At the HSE06 on r2SCAN geometries level, an O atom (bonded to 1 In, 1 Ga and 2 Zn; to 1 In, 1 Ga and 1 Zn without the defect; 3.31 Å from the defect) at an O vacancy (charge 0; the missing O was bonded to 2 Ga and 1 Zn; nearest metals Ga at 1.6 Å, Ga at 1.6 Å, Zn at 2.4 Å, Zn at 3.2 Å and Zn at 3.6 Å) in a-InGaZnO (In:Ga:Zn = 1:1:2) (remark: such values missed their lab check; a learned potential made the glass) shows a quadrupole coupling C_Q of ¹⁷O of 3.73 MHz.
At the r2SCAN meta-GGA level, an O atom (bonded to 3 In at 2.03 to 2.28 Å) in a-InGaZnO4 (cooling rate 270 K/ps) (pristine, quenched model 8) (remark: such values missed their lab check; a learned potential made the glass) shows a quadrupole coupling C_Q of ¹⁷O of -3.44 MHz and a field-gradient asymmetry η of 0.75.
According to HSE06 on r2SCAN geometries, an O atom (bonded to 1 In and 2 Ga; 3.92 Å from the defect) at interstitial H (charge +1; as a hydroxyl; nearest metals Ga at 2.4 Å, Ga at 2.5 Å, Ga at 2.8 Å, Ga at 2.8 Å and In at 3.2 Å) in amorphous In-Ga-Zn oxide (In:Ga:Zn = 2:3:1) (remark: such values missed their lab check; a learned potential made the glass) has a quadrupole coupling C_Q of ¹⁷O of 5.01 MHz.
According to HSE06 on r2SCAN geometries, an O atom (bonded to 1 Ga and 3 Zn; 3.50 Å from the defect) at an O vacancy (charge 0; the missing O was bonded to 2 In and 2 Zn; nearest metals In at 1.6 Å, Zn at 1.8 Å, Zn at 2.1 Å, In at 2.3 Å and Ga at 3.7 Å) in a-InGaZnO (In:Ga:Zn = 5:1:6) (remark: such values missed their lab check; a learned potential made the glass) has a quadrupole coupling C_Q of ¹⁷O of -2.50 MHz.
At the r2SCAN meta-GGA level, an O atom (bonded to 1 In and 2 Ga; 2.69 Å from the defect) at interstitial H (charge -1; as a hydroxyl; nearest metals Ga at 2.4 Å, In at 2.4 Å, Ga at 2.6 Å, Ga at 2.7 Å and Ga at 3.3 Å) in amorphous In-Ga-Zn oxide (In:Ga:Zn = 1:4:1) (remark: such values missed their lab check; a learned potential made the glass; metals trap two of the electrons, and in HSE06 such forms are almost never as stable as charge +1; includes a lasting rearrangement of the glass) shows a quadrupole coupling C_Q of ¹⁷O of -2.86 MHz and a field-gradient asymmetry η of 0.68.
At the LAK on r2SCAN geometries level, an O atom (bonded to 1 In, 2 Ga and 1 Zn at 1.84 to 2.25 Å) in a-InGaZnO (In:Ga:Zn = 1:2:1) (pristine, quenched model 3) (remark: such values missed their lab check; a learned potential made the glass) shows a quadrupole coupling C_Q of ¹⁷O of 2.42 MHz.
According to LAK on r2SCAN geometries, an O atom (bonded to 3 Ga; 3.49 Å from the defect) at interstitial H (charge -1; as a hydroxyl; nearest metals Ga at 2.2 Å, Ga at 2.7 Å, Ga at 3.0 Å, Ga at 3.2 Å and Ga at 3.3 Å) in amorphous Ga2O3 (remark: such values missed their lab check; a learned potential made the glass; metals trap two of the electrons, and in HSE06 such forms are almost never as stable as charge +1; includes a lasting rearrangement of the glass) has a quadrupole coupling C_Q of ¹⁷O of 6.45 MHz.
According to r2SCAN meta-GGA, an O atom (bonded to 4 Zn; 2.96 Å from the defect) at interstitial H (charge -1; as H on metal; nearest metals Zn at 1.6 Å, Zn at 2.7 Å, Zn at 2.8 Å, Zn at 3.0 Å and Zn at 3.2 Å) in amorphous Ga-Zn oxide (Ga:Zn = 1:5) (remark: such values missed their lab check; a learned potential made the glass; usually not the lowest form at this charge; includes a lasting rearrangement of the glass) has a quadrupole coupling C_Q of ¹⁷O of -1.36 MHz and a field-gradient asymmetry η of 0.10.
At the r2SCAN meta-GGA level, an O atom (bonded to 3 In and 1 Zn at 1.98 to 2.23 Å) in a-InGaZnO (In:Ga:Zn = 3:1:2) (pristine, quenched model 3) (remark: such values missed their lab check; a learned potential made the glass) shows a quadrupole coupling C_Q of ¹⁷O of -1.92 MHz and a field-gradient asymmetry η of 0.60.
According to HSE06 on r2SCAN geometries, an O atom (bonded to 4 Zn at 1.91 to 2.08 Å) in a-InGaZnO (In:Ga:Zn = 1:3:6) (pristine, quenched model 1) (remark: such values missed their lab check; a learned potential made the glass) has a quadrupole coupling C_Q of ¹⁷O of 3.26 MHz.
According to HSE06 on r2SCAN geometries, an O atom (bonded to 1 In and 3 Zn; to 2 In and 2 Zn without the defect; 3.04 Å from the defect) at interstitial H (charge -1; as a hydroxyl; nearest metals Zn at 2.4 Å, In at 2.5 Å, In at 2.6 Å, In at 2.9 Å and In at 3.1 Å) in amorphous In-Ga-Zn oxide (In:Ga:Zn = 5:1:3) (remark: such values missed their lab check; a learned potential made the glass; it may ionize in a larger cell; metals trap two of the electrons, and in HSE06 such forms are almost never as stable as charge +1; includes a lasting rearrangement of the glass) has a quadrupole coupling C_Q of ¹⁷O of 2.32 MHz.
At the HSE06 on r2SCAN geometries level, an O atom (bonded to 2 In and 1 Ga at 1.86 to 2.13 Å) in a-InGaZnO (In:Ga:Zn = 2:2:1) (pristine, quenched model 5) (remark: such values missed their lab check; a learned potential made the glass) shows a quadrupole coupling C_Q of ¹⁷O of 4.31 MHz.
At the r2SCAN meta-GGA level, an O atom (bonded to 3 In and 1 Zn; 3.58 Å from the defect) at interstitial H (charge -1; as a hydroxyl; nearest metals In at 2.6 Å, In at 2.7 Å, In at 2.7 Å, In at 2.8 Å and In at 2.9 Å) in amorphous In-Ga-Zn oxide (In:Ga:Zn = 10:1:1) (remark: such values missed their lab check; a learned potential made the glass; it may ionize in a larger cell; metals trap two of the electrons, and in HSE06 such forms are almost never as stable as charge +1) shows a quadrupole coupling C_Q of ¹⁷O of -2.84 MHz and a field-gradient asymmetry η of 0.86.
At the HSE06 on r2SCAN geometries level, an O atom (bonded to 2 In and 2 Zn; 3.34 Å from the defect) at an O vacancy holding one H (charge -1; as H on metal; the missing O was bonded to 2 In and 2 Ga; nearest metals In at 1.5 Å, Zn at 1.7 Å, In at 2.3 Å, Ga at 2.8 Å and Ga at 3.7 Å) in a-InGaZnO (In:Ga:Zn = 4:2:3) (remark: such values missed their lab check; a learned potential made the glass; metals trap two of the electrons, and in HSE06 such forms are almost never as stable as charge +1) shows a quadrupole coupling C_Q of ¹⁷O of -1.77 MHz.
According to r2SCAN meta-GGA, an O atom (bonded to 2 In and 2 Ga at 1.89 to 2.45 Å) in a-InGaZnO (In:Ga:Zn = 2:1:1) (pristine, quenched model 3) (remark: such values missed their lab check; a learned potential made the glass) has a quadrupole coupling C_Q of ¹⁷O of 3.15 MHz and a field-gradient asymmetry η of 0.52.
According to HSE06 on r2SCAN geometries, an O atom (bonded to 4 In at 2.11 to 2.26 Å) in amorphous ternary oxide containing indium and gallium in a mole ratio of 3 to 1 (pristine, quenched model 1) (remark: such values missed their lab check; a learned potential made the glass) has a quadrupole coupling C_Q of ¹⁷O of -2.88 MHz.
At the HSE06 on r2SCAN geometries level, an O atom (bonded to 1 In, 2 Ga and 1 Zn; 2.80 Å from the defect) at interstitial H (charge +1; as a hydroxyl; nearest metals Zn at 2.4 Å, Zn at 2.5 Å, Ga at 2.6 Å, Zn at 2.7 Å and In at 2.7 Å) in amorphous In-Ga-Zn oxide (In:Ga:Zn = 1:3:2) (remark: such values missed their lab check; a learned potential made the glass) shows a quadrupole coupling C_Q of ¹⁷O of 2.68 MHz.
At the LAK on r2SCAN geometries level, an O atom (bonded to 2 In and 1 Zn at 1.98 to 2.16 Å) in amorphous ternary oxide containing indium and zinc in a mole ratio of 1 to 1 (pristine, quenched model 2) (remark: such values missed their lab check; a learned potential made the glass) shows a quadrupole coupling C_Q of ¹⁷O of 3.55 MHz.
At the HSE06 on r2SCAN geometries level, an O atom (bonded to 4 In; 2.58 Å from the defect) at an O vacancy holding two H (charge 0; as two H on metals; the missing O was bonded to 4 In; nearest metals In at 2.0 Å, In at 2.2 Å, In at 2.3 Å, In at 2.6 Å and In at 3.7 Å) in amorphous-phase In2O3 (remark: such values missed their lab check; a learned potential made the glass) shows a quadrupole coupling C_Q of ¹⁷O of -1.32 MHz.
According to LAK on r2SCAN geometries, an O atom (bonded to 2 Ga and 2 Zn at 1.84 to 2.09 Å) in amorphous In-Ga-Zn oxide (In:Ga:Zn = 3:2:1) (defect-free, quenched sample 1) (remark: such values missed their lab check; a learned potential made the glass) has a quadrupole coupling C_Q of ¹⁷O of -2.33 MHz.
At the r2SCAN with semicore states level, an O atom (bonded to 3 In and 1 Zn at 1.97 to 2.40 Å) in amorphous ternary oxide containing indium and zinc in a mole ratio of 1 to 2 (pristine, quenched model 1) (remark: such values missed their lab check; a learned potential made the glass) shows a quadrupole coupling C_Q of ¹⁷O of 2.82 MHz.
According to HSE06 on r2SCAN geometries, an O atom (bonded to 1 In and 2 Ga; 2.69 Å from the defect) at interstitial H (charge +1; as a hydroxyl; nearest metals Ga at 2.4 Å, Ga at 2.5 Å, In at 2.5 Å, Ga at 2.8 Å and Ga at 2.9 Å) in amorphous ternary oxide containing indium and gallium in a mole ratio of 1 to 5 (remark: such values missed their lab check; a learned potential made the glass) has a quadrupole coupling C_Q of ¹⁷O of 5.00 MHz.
According to LAK on r2SCAN geometries, an O atom (bonded to 2 Ga and 2 Zn at 1.90 to 2.11 Å) in amorphous Ga-Zn oxide (Ga:Zn = 1:1) (defect-free, quenched sample 2) (remark: such values missed their lab check; a learned potential made the glass) has a quadrupole coupling C_Q of ¹⁷O of 1.77 MHz.
According to HSE06 on r2SCAN geometries, an O atom (bonded to 4 Zn; 3.11 Å from the defect) at an O vacancy (charge 0; the missing O was bonded to 1 In and 3 Zn; nearest metals Zn at 1.7 Å, Zn at 1.8 Å, Zn at 2.1 Å, In at 2.2 Å and Zn at 2.9 Å) in amorphous ternary oxide containing indium and zinc in a mole ratio of 1 to 5 (remark: such values missed their lab check; a learned potential made the glass; it may ionize in a larger cell) has a quadrupole coupling C_Q of ¹⁷O of 2.68 MHz.
According to LAK on r2SCAN geometries, an O atom (bonded to 2 In, 1 Ga and 1 Zn; to 1 In, 2 Ga and 1 Zn without the defect; 1.42 Å from the defect) at an O vacancy (charge +2; the missing O was bonded to 2 In, 1 Ga and 1 Zn; nearest metals In at 1.9 Å, Zn at 2.0 Å, Ga at 2.4 Å, In at 2.6 Å and Zn at 3.2 Å) in a-InGaZnO (In:Ga:Zn = 1:1:4) (remark: such values missed their lab check; a learned potential made the glass; the sign means little, as η is near 1) has a quadrupole coupling C_Q of ¹⁷O of -1.96 MHz.
At the HSE06 on r2SCAN geometries level, an O atom (bonded to 1 In and 2 Ga; 3.03 Å from the defect) at an O vacancy holding two H (charge +2; as one H on metal and a hydroxyl; the missing O was bonded to 1 In and 2 Ga; nearest metals Ga at 1.6 Å, In at 2.1 Å, Ga at 2.7 Å, Ga at 3.0 Å and In at 3.2 Å) in amorphous In-Ga oxide (In:Ga = 1:1) (remark: such values missed their lab check; a learned potential made the glass; the sign means little, as η is near 1) shows a quadrupole coupling C_Q of ¹⁷O of 3.52 MHz.
According to LAK on r2SCAN geometries, an O atom (bonded to 2 Ga and 1 Zn; 3.43 Å from the defect) at an O vacancy holding one H (charge -1; as H on metal; the missing O was bonded to 3 Ga; nearest metals Ga at 1.9 Å, Ga at 1.9 Å, Ga at 2.3 Å, Zn at 3.2 Å and Ga at 3.3 Å) in amorphous ternary oxide containing gallium and zinc in a mole ratio of 2 to 1 (remark: such values missed their lab check; a learned potential made the glass; metals trap two of the electrons, and in HSE06 such forms are almost never as stable as charge +1) has a quadrupole coupling C_Q of ¹⁷O of 5.79 MHz.
At the HSE06 on r2SCAN geometries level, an O atom (bonded to 3 In at 2.05 to 2.07 Å) in amorphous In-Ga-Zn oxide (In:Ga:Zn = 4:1:1) (defect-free, quenched sample 4) (remark: such values missed their lab check; a learned potential made the glass) shows a quadrupole coupling C_Q of ¹⁷O of 6.32 MHz.
At the LAK on r2SCAN geometries level, an O atom (bonded to 1 In, 1 Ga and 2 Zn; 3.01 Å from the defect) at interstitial H (charge -1; as a hydroxyl; nearest metals Zn at 2.3 Å, Zn at 2.5 Å, In at 2.5 Å, In at 2.8 Å and Ga at 3.0 Å) in a-InGaZnO (In:Ga:Zn = 3:1:1) (remark: such values missed their lab check; a learned potential made the glass; metals trap two of the electrons, and in HSE06 such forms are almost never as stable as charge +1; includes a lasting rearrangement of the glass) shows a quadrupole coupling C_Q of ¹⁷O of -2.75 MHz.